Calculated properties

MACE-MPA-0+D3(BJ) (machine-learned potential) predicts that ordered Hf0.5Ti0.5O2 (P2_1) has a V/N of 10.6 Å³ per atom.